Relaxed structures from a DFT study of these cases:
- an O vacancy with added 2 H near the interface of Al2O3 on Al0.25Ga0.75N(0001)
- an O vacancy near the interface of Al2O3 on Al0.25Ga0.75N(0001)

They can include metastable forms and reference structures, such as a clean host or a free molecule. Learned potentials proposed many of the starting structures, and made any amorphous part.

A periodic cell (Al71Ga56H6N75O78, charge +4), relaxed in r2SCAN:
286
Lattice="11.4785 0 0 -0.4415 11.47 0 -0.3357 -0.4538 23.5157" pbc="T T T"
N 5.59 3.208 0.026
N 0.796 10.103 0.045
N 2.539 4.026 0.122
N 7.858 5.524 0.057
N 6.931 8.632 0.145
N 0.359 1.699 0.21
N 8.723 2.424 0.184
N 10.957 4.805 0.157
N 4.72 6.319 0.199
N 6.542 0.183 0.305
N 1.737 7.097 0.283
N 10.043 7.861 0.332
N 3.949 9.346 0.255
N 9.116 10.931 0.349
Al 5.18 1.476 0.722
Ga 2.184 2.201 0.728
Ga 7.357 3.755 0.714
Ga 10.482 3.012 0.786
Ga 4.331 4.492 0.774
Ga 1.233 5.273 0.83
Ga 9.573 6.019 0.838
Ga 6.55 6.796 0.774
Ga 2.564 10.644 0.756
Ga 10.965 11.354 0.824
Al 8.281 0.735 0.899
Al 3.487 7.59 0.857
Ga 0.359 8.366 0.862
Ga 8.664 9.103 0.916
Al 5.669 9.857 0.858
N 5.172 1.398 2.664
N 2.152 2.174 2.697
N 10.515 2.972 2.726
N 7.397 3.74 2.7
N 4.318 4.499 2.728
N 6.525 6.81 2.733
N 3.398 7.564 2.742
N 5.663 9.895 2.745
N 2.548 10.671 2.715
N 8.238 0.685 2.772
N 1.24 5.309 2.772
N 9.609 6.021 2.784
N 0.39 8.31 2.799
N 8.718 9.091 2.828
N 10.947 11.371 2.759
Al 6.5 0.183 3.343
Al 3.442 0.934 3.327
Ga 5.636 3.195 3.314
Ga 2.549 3.977 3.339
Ga 3.871 9.371 3.343
Ga 0.367 1.696 3.357
Ga 8.732 2.477 3.358
Ga 10.949 4.75 3.387
Ga 7.827 5.514 3.372
Ga 4.757 6.291 3.354
Al 1.681 7.05 3.38
Ga 10.067 7.814 3.394
Ga 6.947 8.584 3.417
Ga 0.808 10.116 3.401
Ga 9.161 10.891 3.399
N 6.519 0.16 5.25
N 3.402 0.883 5.246
N 0.308 1.706 5.316
N 8.78 2.462 5.319
N 5.643 3.2 5.275
N 2.541 3.963 5.294
N 7.806 5.539 5.341
N 4.799 6.306 5.327
N 1.661 7.029 5.282
N 3.844 9.38 5.304
N 10.924 4.698 5.351
N 10.028 7.833 5.354
N 6.984 8.55 5.38
N 0.822 10.114 5.352
N 9.167 10.82 5.356
Ga 8.286 0.663 5.917
Ga 5.17 1.413 5.88
Ga 2.095 2.173 5.923
Al 10.502 2.944 5.934
Ga 7.411 3.713 5.897
Ga 4.317 4.487 5.865
Ga 1.224 5.242 5.931
Ga 9.611 6.019 5.917
Al 6.528 6.801 5.926
Ga 3.425 7.576 5.896
Ga 0.342 8.316 5.936
Al 8.726 9.075 5.94
Ga 5.632 9.854 5.92
Al 2.55 10.621 5.913
Ga 11.38 -0.097 5.955
N 5.156 1.416 7.837
N 4.266 4.46 7.82
N 2.568 10.58 7.821
N -0.078 -0.083 7.927
N 8.29 0.673 7.887
N 2.052 2.194 7.91
N 10.496 2.883 7.853
N 7.434 3.663 7.868
N 1.257 5.201 7.921
N 9.626 5.996 7.884
N 6.53 6.792 7.862
N 3.428 7.606 7.866
N 0.337 8.288 7.905
N 8.731 9.071 7.865
N 5.59 9.845 7.904
Al 8.753 2.413 8.438
Ga 5.62 3.196 8.406
Al 2.566 3.929 8.445
Ga 7.857 5.466 8.407
Ga 4.717 6.257 8.354
Ga 6.506 0.183 8.475
Ga 3.392 0.896 8.478
Al 0.325 1.66 8.51
Ga 10.924 4.686 8.47
Ga 1.68 7.022 8.473
Ga 10.044 7.785 8.513
Ga 6.962 8.617 8.465
Al 3.846 9.356 8.463
Ga 0.805 10.079 8.503
Ga 9.182 10.853 8.523
N 8.774 2.428 10.332
N 4.74 6.225 10.315
N 6.466 0.19 10.436
N 5.594 3.218 10.362
N 2.649 3.929 10.364
N 7.819 5.477 10.413
N 3.843 9.382 10.384
N 3.364 0.855 10.458
N 0.289 1.645 10.469
N 10.894 4.66 10.468
N 1.725 6.985 10.477
N 10.046 7.748 10.501
N 0.841 10.021 10.476
N 9.179 10.812 10.492
N 6.909 8.636 10.584
Ga 6.496 6.793 10.661
Ga 7.388 3.632 10.867
Al 4.367 4.492 10.938
Ga 1.254 5.155 10.86
Ga 3.51 7.572 10.941
Ga 5.11 1.463 10.998
Ga 2.071 2.179 11.016
Al 10.451 2.889 11.017
Ga 0.372 8.229 11.049
Al 5.547 9.95 10.994
Ga -0.077 -0.207 11.127
Ga 8.273 0.654 11.06
Ga 9.578 5.971 11.061
Al 2.528 10.585 11.095
Ga 8.757 9.057 11.183
H 8.249 0.725 12.596
O 7.324 3.427 12.746
O 4.722 4.689 12.709
O 1.255 4.943 12.713
O 5.198 10.138 12.728
O 10.386 2.935 12.847
H 8.096 5.384 12.809
O 4.126 7.422 12.786
O 4.726 1.909 12.883
O 8.901 5.907 12.947
O 2.511 10.815 12.884
O 1.836 2.36 12.955
O 0.337 7.834 12.97
O 9.16 8.989 13.021
O -0.254 10.723 12.951
Al 5.671 3.297 13.612
Al 0.494 3.516 13.605
Al 5.107 8.637 13.639
Al 8.745 2.827 13.73
Al 3.91 5.913 13.742
Al 0.825 6.319 13.735
Al 10.858 9.135 13.823
Al 4.018 10.997 13.915
Al 3.271 2.193 13.968
Al 1.547 -0.234 14.1
O 6.676 8.195 14.27
O -0.417 5.303 14.486
O 8.63 1.27 14.613
O 2.39 6.267 14.63
Al 8.414 8.654 14.593
O 4.086 3.536 14.826
H 5.892 5.687 14.847
Al 9.263 5.731 14.79
O 3.116 0.676 14.94
O 4.119 9.405 14.881
O 5.55 0.424 14.985
O 0.368 0.817 14.988
O 8.982 3.952 15.027
O 9.883 7.578 15.029
O 6.652 2.915 15.088
O 5.078 6.203 15.052
O 0.739 9.71 15.059
Al 10.105 0.46 15.206
O 0.855 3.345 15.343
O 9.285 10.192 15.31
O 7.47 5.841 15.512
Al 7.047 1.123 15.564
Al 6.489 7.315 15.903
Al 7.467 4.113 16.202
Al -0.166 4.667 16.212
Al 2.259 6.472 16.407
O 7.88 8.348 16.397
Al 4.513 0.863 16.47
Al 0.525 1.896 16.512
Al 4.269 3.944 16.575
Al 3.993 9.134 16.607
O 7.721 -0.241 16.676
O 9.717 5.612 16.739
O 0.541 6.325 16.673
O 2.457 8.207 16.712
O 10.251 1.276 16.752
Al 10.385 7.255 16.832
Al 1.031 9.347 16.764
Al 8.393 9.93 16.88
O 5.265 7.955 17.098
O 6.111 1.519 17.163
O 3.737 2.35 17.19
O 5.888 4.434 17.22
O 3.132 5.197 17.236
O 10.854 8.929 17.259
O 3.933 10.746 17.341
O -0.173 3.415 17.497
O 8.48 3.669 17.662
O 1.379 1.146 17.852
Al 9.662 2.408 17.954
Al 7.103 0.566 18.165
O 1.554 9.869 18.405
Al 9.084 5.254 18.498
O 9.866 7.168 18.694
O 8.556 9.74 18.663
O 8.575 1.158 18.828
Al 5.052 7.592 18.863
Al 3.439 2.323 18.961
Al 5.925 4.59 19.045
Al 10.274 9.128 18.985
Al 1.448 -0.052 19.121
O 2.158 3.607 19.174
Al 2.926 5.27 19.23
O 4.644 5.931 19.218
O 3.742 8.758 19.159
O 5.882 10.81 19.159
Al 0.343 3.489 19.31
O 1.669 6.588 19.257
Al 4.056 10.618 19.257
O 10.704 10.876 19.289
O 10.676 4.912 19.368
O 3.371 0.589 19.475
O 10.684 2.168 19.481
O 7.566 5.179 19.528
Al 1.954 8.397 19.509
O 4.901 3.208 19.564
Al 7.089 9.629 19.633
Al 9.989 0.621 19.741
Al -0.16 6.582 19.73
O 6.479 8.04 19.703
O 0.138 8.424 19.957
O 1.548 -0.304 21.009
O 3.058 5.098 21.139
O 6.732 1.993 21.217
O 0.574 3.657 21.188
O 3.945 10.545 21.17
O 2.065 8.605 21.316
O 9.343 0.567 21.372
O 3.408 2.263 21.38
O 5.817 4.732 21.396
O 10.773 6.282 21.441
O 7.328 9.693 21.37
Al 5.271 2.889 21.479
O 8.953 3.788 21.46
Al 7.611 5.085 21.519
O 4.834 7.597 21.549
O 9.991 9.202 21.543
Al 3.16 0.42 21.551
O 8.018 6.881 21.555
Al 0.482 9.536 21.629
Al 6.633 8.03 21.718
Al 8.323 2.078 21.831
Al 2.254 3.621 21.771
Al 10.597 4.473 21.801
Al 4.482 5.854 21.859
Al 3.671 8.941 21.922
Al 9.614 7.475 22.034
Al 8.769 10.411 22.068
H 0.012 1.216 22.705
H 6.237 -0.276 22.795
H 1.375 6.66 22.778
N 3.156 0.46 23.513

A periodic cell (Al71Ga56H6N75O78, charge +3, net moment 1 μB), relaxed in r2SCAN:
286
Lattice="11.4785 0 0 -0.4415 11.47 0 -0.3357 -0.4538 23.5157" pbc="T T T"
N 5.586 3.206 0.014
N 0.797 10.101 0.044
N 2.539 4.023 0.12
N 10.959 4.803 0.144
N 7.859 5.523 0.05
N 6.932 8.632 0.14
N 0.36 1.697 0.206
N 8.724 2.422 0.176
N 4.72 6.317 0.199
N 6.543 0.183 0.299
N 1.738 7.094 0.279
N 10.045 7.86 0.326
N 3.949 9.344 0.251
N 9.119 10.932 0.345
Al 5.18 1.475 0.72
Ga 2.184 2.198 0.731
Ga 7.357 3.753 0.71
Ga 10.483 3.012 0.783
Ga 4.331 4.49 0.775
Ga 1.232 5.272 0.831
Ga 9.576 6.016 0.833
Ga 6.552 6.796 0.773
Ga 2.566 10.643 0.757
Ga 10.967 11.352 0.826
Al 8.283 0.734 0.898
Al 3.488 7.59 0.858
Ga 0.361 8.364 0.864
Ga 8.667 9.102 0.914
Al 5.67 9.856 0.856
N 5.175 1.397 2.658
N 2.156 2.173 2.695
N 10.517 2.971 2.72
N 7.398 3.737 2.689
N 4.321 4.496 2.721
N 6.528 6.81 2.724
N 3.4 7.564 2.738
N 5.665 9.895 2.738
N 2.552 10.671 2.712
N 8.24 0.684 2.767
N 1.243 5.307 2.769
N 9.613 6.019 2.774
N 0.394 8.308 2.797
N 8.723 9.09 2.82
N 10.951 11.37 2.757
Al 6.502 0.181 3.346
Al 3.446 0.933 3.331
Ga 5.639 3.195 3.32
Ga 2.554 3.976 3.345
Ga 3.876 9.368 3.35
Ga 0.369 1.696 3.36
Ga 8.733 2.476 3.36
Ga 10.951 4.749 3.39
Ga 7.83 5.513 3.369
Ga 4.76 6.29 3.354
Al 1.686 7.049 3.384
Ga 10.069 7.812 3.397
Ga 6.95 8.584 3.416
Ga 0.812 10.114 3.404
Ga 9.163 10.889 3.403
N 6.522 0.159 5.248
N 3.409 0.882 5.245
N 0.314 1.705 5.314
N 8.783 2.463 5.314
N 5.647 3.201 5.272
N 2.55 3.963 5.295
N 10.929 4.696 5.347
N 7.811 5.537 5.323
N 4.803 6.304 5.312
N 1.669 7.028 5.282
N 10.032 7.832 5.349
N 3.85 9.377 5.303
N 6.989 8.55 5.364
N 0.829 10.113 5.351
N 9.17 10.819 5.353
Ga 8.289 0.664 5.923
Ga 5.178 1.415 5.89
Ga 2.102 2.174 5.93
Al 10.505 2.942 5.937
Ga 7.415 3.718 5.909
Ga 4.327 4.494 5.882
Ga 1.229 5.241 5.937
Ga 9.609 6.017 5.925
Al 6.533 6.801 5.923
Ga 3.438 7.57 5.91
Ga 0.347 8.312 5.941
Al 8.725 9.071 5.949
Ga 5.641 9.848 5.935
Al 2.558 10.618 5.918
Ga 11.384 -0.1 5.959
N 5.165 1.419 7.842
N 10.5 2.879 7.85
N 4.28 4.47 7.828
N 6.538 6.795 7.82
N 2.577 10.579 7.821
N -0.071 -0.085 7.924
N 8.296 0.675 7.885
N 2.061 2.195 7.911
N 7.44 3.67 7.865
N 1.263 5.197 7.918
N 9.625 5.995 7.877
N 3.445 7.599 7.871
N 0.347 8.285 7.903
N 8.729 9.065 7.86
N 5.6 9.838 7.904
Al 8.751 2.418 8.447
Ga 5.632 3.205 8.423
Al 2.582 3.933 8.449
Ga 7.837 5.492 8.443
Ga 4.767 6.269 8.409
Ga 6.513 0.175 8.481
Ga 3.404 0.896 8.484
Al 0.33 1.659 8.511
Ga 10.921 4.688 8.466
Ga 1.696 7.018 8.475
Ga 10.044 7.783 8.511
Ga 6.961 8.578 8.524
Al 3.859 9.351 8.469
Ga 0.814 10.076 8.504
Ga 9.183 10.843 8.521
N 8.777 2.422 10.338
N 4.768 6.232 10.338
N 6.471 0.198 10.439
N 5.604 3.23 10.376
N 2.659 3.925 10.368
N 7.83 5.478 10.391
N 3.85 9.379 10.387
N 3.378 0.856 10.462
N 0.3 1.643 10.468
N 10.905 4.65 10.455
N 1.73 6.98 10.473
N 10.053 7.746 10.492
N 6.918 8.654 10.543
N 0.853 10.02 10.475
N 9.195 10.81 10.483
Ga 1.258 5.148 10.848
Ga 7.407 3.663 10.89
Al 4.377 4.512 10.948
Ga 3.529 7.558 10.937
Ga 5.127 1.477 11.005
Ga 2.082 2.177 11.013
Al 10.454 2.885 11.009
Ga 9.573 5.955 11.036
Ga 0.375 8.222 11.031
Al 5.571 9.943 10.979
Ga -0.071 -0.213 11.122
Ga 8.283 0.649 11.061
Ga 6.504 6.777 11.085
Al 2.542 10.582 11.094
Ga 8.743 9.052 11.165
H 8.287 0.663 12.598
O 7.31 3.347 12.747
O 4.685 4.683 12.742
O 1.22 4.913 12.699
O 5.204 10.131 12.719
O 10.389 2.92 12.843
H 7.994 6.05 12.785
O 4.064 7.43 12.819
O 4.734 1.911 12.893
O 8.954 5.917 12.938
O 2.517 10.823 12.887
O 1.841 2.337 12.963
O 0.346 7.827 12.954
O 9.163 8.997 13.016
O -0.246 10.718 12.951
Al 5.681 3.321 13.62
Al 0.496 3.484 13.595
Al 5.112 8.623 13.62
Al 8.744 2.833 13.721
Al 0.803 6.298 13.703
Al 3.91 5.926 13.766
Al 10.865 9.116 13.803
Al 4.033 10.986 13.9
Al 3.285 2.179 13.964
Al 1.547 -0.238 14.1
O 6.678 8.213 14.284
O 11.041 5.316 14.488
O 8.621 1.275 14.617
O 2.344 6.226 14.623
Al 8.421 8.665 14.59
Al 9.244 5.722 14.762
O 4.08 3.514 14.852
O 4.127 9.406 14.871
O 5.547 0.418 14.986
O 3.113 0.672 14.956
O 0.36 0.802 15.004
O 9.005 3.934 15.039
O 9.896 7.596 15.027
O 6.642 2.919 15.108
O 0.743 9.702 15.056
Al 10.09 0.458 15.209
O 4.946 6.349 15.175
O 0.822 3.338 15.342
O 9.258 10.199 15.326
O 7.499 5.838 15.489
Al 7.035 1.135 15.561
Al 6.509 7.266 15.847
H 4.523 6.142 16.026
Al 7.46 4.14 16.173
Al -0.217 4.657 16.195
Al 2.199 6.461 16.388
O 7.889 8.324 16.401
Al 4.493 0.832 16.461
Al 0.506 1.892 16.515
Al 4.272 3.862 16.591
Al 4.008 9.11 16.586
O 7.692 -0.241 16.681
O 0.509 6.304 16.703
O 2.458 8.188 16.706
O 10.235 1.272 16.76
O 9.697 5.615 16.751
Al 10.356 7.26 16.821
Al 1.034 9.335 16.756
Al 8.354 9.922 16.876
O 5.293 7.95 17.112
O 6.08 1.516 17.167
O 3.71 2.308 17.217
O 5.868 4.446 17.214
O 3.188 5.228 17.172
O 10.864 8.919 17.262
O 3.929 10.718 17.339
O -0.2 3.415 17.495
O 8.451 3.673 17.66
O 1.352 1.165 17.88
Al 9.636 2.414 17.948
Al 7.081 0.568 18.163
O 1.555 9.867 18.399
Al 9.071 5.255 18.49
O 9.852 7.175 18.702
O 8.547 9.744 18.66
O 8.554 1.159 18.827
Al 5.06 7.596 18.866
Al 3.426 2.317 18.99
Al 5.923 4.591 19.037
Al 10.267 9.123 18.975
Al 1.437 -0.059 19.121
O 2.155 3.632 19.14
Al 2.929 5.279 19.244
O 4.642 5.934 19.217
O 3.739 8.747 19.17
Al 4.046 10.604 19.249
O 5.872 10.809 19.164
Al 0.333 3.487 19.292
O 1.669 6.585 19.252
O 10.695 10.873 19.288
O 10.664 4.912 19.372
O 3.364 0.575 19.478
O 10.659 2.177 19.482
O 7.557 5.184 19.529
Al 1.95 8.395 19.505
O 4.897 3.212 19.562
Al 7.086 9.635 19.637
Al 9.977 0.621 19.726
Al -0.17 6.583 19.718
O 6.479 8.045 19.72
O 0.136 8.424 19.951
O 1.541 -0.311 21.008
O 3.058 5.095 21.141
O 6.732 1.995 21.209
O 0.578 3.653 21.173
O 3.941 10.539 21.169
O 2.06 8.598 21.315
O 9.341 0.566 21.364
O 3.392 2.262 21.352
O 5.814 4.732 21.397
O 10.779 6.284 21.436
O 7.331 9.698 21.373
Al 3.155 0.411 21.546
Al 5.273 2.892 21.478
O 8.95 3.789 21.454
Al 7.609 5.086 21.518
O 9.993 9.201 21.543
O 8.02 6.881 21.554
O 4.832 7.593 21.552
Al 0.478 9.529 21.628
Al 6.634 8.031 21.716
Al 8.324 2.078 21.824
Al 2.249 3.621 21.775
Al 10.598 4.472 21.785
Al 4.482 5.852 21.864
Al 3.667 8.935 21.919
Al 9.617 7.473 22.031
Al 8.773 10.413 22.066
H 0.015 1.211 22.701
H 6.239 -0.276 22.789
H 1.373 6.659 22.774
N 3.157 0.46 23.506

A periodic cell (Al71Ga56H6N75O78, charge +4), relaxed in r2SCAN:
286
Lattice="11.4785 0 0 -0.4415 11.47 0 -0.3357 -0.4538 23.5157" pbc="T T T"
N 5.586 3.208 0.02
N 0.797 10.102 0.046
N 2.54 4.025 0.127
N 10.959 4.804 0.149
N 7.858 5.524 0.056
N 6.932 8.633 0.143
N 0.36 1.698 0.209
N 8.723 2.424 0.181
N 4.721 6.319 0.206
N 6.542 0.183 0.303
N 1.739 7.096 0.284
N 10.044 7.86 0.331
N 3.949 9.345 0.256
N 9.118 10.931 0.348
Al 5.179 1.476 0.719
Ga 2.184 2.199 0.729
Ga 7.356 3.755 0.711
Ga 10.482 3.013 0.783
Ga 4.332 4.491 0.778
Ga 1.231 5.274 0.831
Ga 9.575 6.017 0.835
Ga 6.553 6.798 0.776
Ga 2.565 10.645 0.755
Ga 10.966 11.354 0.825
Al 8.282 0.735 0.898
Al 3.487 7.591 0.86
Ga 0.36 8.366 0.863
Ga 8.666 9.103 0.915
Al 5.67 9.857 0.857
N 5.173 1.399 2.661
N 2.153 2.174 2.697
N 10.516 2.973 2.724
N 7.397 3.74 2.697
N 4.319 4.499 2.729
N 6.526 6.812 2.733
N 3.399 7.565 2.744
N 5.663 9.896 2.744
N 2.55 10.673 2.714
N 8.238 0.686 2.77
N 1.24 5.309 2.772
N 9.61 6.02 2.781
N 0.391 8.311 2.8
N 8.719 9.092 2.826
N 10.949 11.371 2.759
Al 6.5 0.184 3.342
Al 3.443 0.935 3.328
Ga 5.637 3.195 3.316
Ga 2.549 3.977 3.341
Ga 3.872 9.372 3.345
Ga 0.367 1.697 3.357
Ga 8.732 2.478 3.357
Ga 10.949 4.75 3.388
Ga 7.827 5.515 3.371
Ga 4.758 6.292 3.355
Al 1.682 7.05 3.382
Ga 10.068 7.814 3.393
Ga 6.948 8.586 3.418
Ga 0.81 10.117 3.401
Ga 9.162 10.892 3.398
N 6.519 0.162 5.249
N 3.404 0.885 5.246
N 0.31 1.707 5.316
N 8.78 2.464 5.318
N 5.644 3.201 5.275
N 2.543 3.964 5.295
N 7.807 5.541 5.339
N 4.8 6.307 5.328
N 1.662 7.03 5.283
N 3.845 9.382 5.305
N 10.925 4.699 5.351
N 10.029 7.834 5.352
N 6.985 8.552 5.38
N 0.824 10.115 5.353
N 9.168 10.822 5.354
Ga 8.286 0.665 5.917
Ga 5.171 1.416 5.883
Ga 2.096 2.175 5.925
Al 10.503 2.944 5.934
Ga 7.412 3.715 5.898
Ga 4.318 4.489 5.867
Ga 1.225 5.243 5.933
Ga 9.611 6.02 5.916
Al 6.529 6.802 5.926
Ga 3.426 7.578 5.898
Ga 0.343 8.317 5.936
Al 8.727 9.077 5.94
Ga 5.632 9.856 5.921
Al 2.551 10.623 5.914
Ga 11.381 -0.096 5.954
N 5.157 1.421 7.84
N 4.269 4.463 7.822
N 2.57 10.583 7.823
N -0.076 -0.081 7.926
N 8.291 0.676 7.886
N 2.054 2.197 7.912
N 10.496 2.883 7.852
N 7.434 3.666 7.868
N 1.259 5.201 7.923
N 9.625 5.998 7.881
N 6.53 6.795 7.861
N 3.43 7.607 7.868
N 0.338 8.29 7.905
N 8.732 9.074 7.863
N 5.59 9.848 7.905
Al 8.753 2.415 8.439
Ga 5.622 3.201 8.412
Al 2.57 3.931 8.448
Ga 7.857 5.469 8.408
Ga 4.719 6.259 8.358
Ga 6.506 0.187 8.477
Ga 3.396 0.899 8.482
Al 0.327 1.662 8.511
Ga 10.922 4.687 8.466
Ga 1.681 7.023 8.475
Ga 10.045 7.786 8.511
Ga 6.963 8.619 8.466
Al 3.848 9.357 8.466
Ga 0.807 10.081 8.503
Ga 9.184 10.856 8.521
N 8.774 2.429 10.333
N 4.742 6.228 10.32
N 6.466 0.195 10.436
N 5.596 3.228 10.369
N 2.655 3.931 10.369
N 7.819 5.481 10.412
N 3.844 9.382 10.387
N 3.37 0.859 10.463
N 0.292 1.648 10.469
N 10.891 4.66 10.46
N 1.726 6.985 10.48
N 10.046 7.749 10.496
N 0.843 10.025 10.476
N 9.181 10.815 10.489
N 6.91 8.641 10.581
Ga 6.498 6.798 10.667
Ga 7.392 3.637 10.874
Ga 1.25 5.152 10.852
Ga 3.511 7.572 10.946
Ga 5.115 1.472 11.007
Ga 2.075 2.181 11.018
Al 10.452 2.89 11.014
Al 4.37 4.499 10.954
Ga 0.371 8.232 11.045
Al 5.549 9.954 10.993
Ga -0.076 -0.205 11.128
Ga 8.273 0.654 11.062
Ga 9.578 5.973 11.059
Al 2.531 10.588 11.096
Ga 8.759 9.06 11.178
H 8.241 0.714 12.596
O 4.729 4.716 12.731
O 1.224 4.924 12.698
O 5.198 10.146 12.728
O 10.388 2.924 12.843
O 7.333 3.437 12.752
H 8.084 5.411 12.809
O 4.138 7.422 12.795
O 4.741 1.938 12.884
O 8.907 5.907 12.941
O 2.513 10.818 12.885
O 1.844 2.351 12.96
O 0.329 7.835 12.96
O 9.161 8.993 13.013
O -0.254 10.727 12.952
Al 5.685 3.337 13.63
Al 0.494 3.499 13.602
Al 5.108 8.646 13.637
Al 8.75 2.826 13.733
Al 0.802 6.307 13.708
Al 3.921 5.932 13.767
Al 10.855 9.135 13.824
Al 4.018 10.995 13.918
Al 3.287 2.19 13.964
Al 1.546 -0.232 14.099
O 6.677 8.151 14.216
O 11.049 5.309 14.487
O 8.63 1.265 14.608
O 2.355 6.254 14.605
Al 8.408 8.644 14.576
O 4.093 3.533 14.838
Al 9.252 5.728 14.787
O 3.12 0.675 14.941
O 4.128 9.411 14.884
O 5.55 0.425 14.983
O 0.368 0.81 15
O 9.008 3.938 15.036
O 9.885 7.582 15.026
O 6.661 2.912 15.093
O 0.744 9.709 15.054
Al 10.101 0.455 15.209
O 4.946 6.341 15.177
O 0.842 3.341 15.343
O 9.28 10.188 15.306
O 7.5 5.83 15.501
Al 7.045 1.129 15.56
Al 6.498 7.255 15.833
H 4.521 6.13 16.029
Al 7.463 4.133 16.183
Al -0.199 4.655 16.2
Al 2.212 6.472 16.38
O 7.851 8.349 16.355
Al 4.511 0.837 16.471
Al 0.515 1.894 16.518
Al 4.275 3.868 16.59
Al 4.009 9.113 16.607
O 7.713 -0.235 16.672
O 9.711 5.61 16.747
O 0.522 6.306 16.69
O 2.457 8.197 16.701
O 10.243 1.273 16.756
Al 10.378 7.251 16.827
Al 1.037 9.344 16.756
Al 8.366 9.919 16.861
O 5.291 7.943 17.106
O 6.097 1.516 17.164
O 3.718 2.31 17.207
O 5.873 4.436 17.212
O 3.198 5.236 17.152
O 10.865 8.919 17.252
O 3.936 10.726 17.342
O -0.189 3.413 17.494
O 8.462 3.67 17.659
O 1.364 1.163 17.877
Al 9.647 2.41 17.951
Al 7.096 0.565 18.162
O 1.556 9.869 18.398
Al 9.076 5.252 18.493
O 8.549 9.727 18.642
O 9.859 7.172 18.692
O 8.567 1.155 18.829
Al 5.062 7.592 18.864
Al 3.428 2.317 18.985
Al 5.925 4.588 19.039
Al 10.271 9.123 18.97
Al 1.44 -0.058 19.123
O 2.161 3.637 19.134
O 4.642 5.93 19.212
O 1.672 6.587 19.25
O 3.742 8.75 19.158
O 5.882 10.805 19.158
Al 0.341 3.491 19.296
Al 2.931 5.282 19.257
Al 4.056 10.608 19.257
O 10.695 10.872 19.286
O 10.67 4.913 19.369
O 3.37 0.577 19.479
O 10.672 2.177 19.482
O 7.56 5.181 19.527
Al 1.953 8.397 19.505
O 4.899 3.209 19.56
Al 7.094 9.627 19.63
Al 9.987 0.624 19.737
Al -0.166 6.583 19.723
O 6.481 8.04 19.718
O 0.137 8.424 19.948
O 1.543 -0.31 21.008
O 3.06 5.097 21.147
O 6.732 1.995 21.213
O 0.583 3.659 21.175
O 3.945 10.538 21.171
O 2.062 8.6 21.313
O 9.346 0.568 21.371
O 3.394 2.265 21.357
O 5.815 4.732 21.398
O 10.779 6.284 21.438
O 7.337 9.694 21.367
Al 3.157 0.413 21.545
Al 5.273 2.891 21.478
O 8.952 3.789 21.457
Al 7.611 5.086 21.518
O 9.998 9.201 21.547
O 8.021 6.88 21.557
O 4.833 7.593 21.552
Al 0.478 9.531 21.628
Al 6.636 8.031 21.715
Al 8.325 2.079 21.828
Al 2.252 3.622 21.782
Al 10.6 4.473 21.789
Al 4.486 5.853 21.87
Al 3.668 8.936 21.922
Al 9.617 7.474 22.034
Al 8.775 10.413 22.067
H 0.013 1.213 22.704
H 6.238 -0.277 22.793
H 1.375 6.661 22.779
N 3.156 0.461 23.507
